BaGaAlTe4 (P4/nbm) by r2SCAN+D3(BJ)-ATM => average volume per atom 35.0 Å^3/atom
PtCu3 (Pm-3m), +3% uniaxial strain along [110], other dimensions held by PET-OMAD-S (machine-learned potential) => strain energy 8.870 meV/atom, applied uniaxial stress (σ > 0 for tension) 7.077 GPa
Nb6Cu3Ag (Amm2), -2.25% biaxial strain in the (010) plane, other dimensions held by DFT (PBEsol) => lowest optical phonon frequency at Γ (imaginary shown as negative) 57.01 cm^-1
Mg3ZnO4 (Cmmm), -1% biaxial strain in the (001) plane by r2SCAN meta-GGA => cell parameter a 5.899 Å, lattice parameter b 8.346 Å, length of lattice vector c 3.001 Å, ρ_calc 4.547 g/cm³, mean NN distance 2.079 Å, minimum first-shell coordination distance d_min of O 2.063 Å
WVS3Se (P3m1) by r2SCAN+D3(BJ) => cell parameter a 3.205 Å, length of lattice vector c 12.33 Å, ρ_calc 6.208 g/cm³, mean NN distance 2.401 Å, minimum first-shell coordination distance d_min of V 2.360 Å, first-shell V bond distance (max.) 2.363 Å
Ba4MgZn3Al2 (Cm) by DFT (PBEsol) => bulk elastic modulus 29 GPa
Zn5S4Te (Imm2) by r2SCAN meta-GGA => average high-frequency dielectric constant 5.987, zero-frequency electronic refractive index (directional average) 2.447
TbSH (P4/nmm) by DFT (PBEsol) => enthalpy of formation -1.53 eV per atom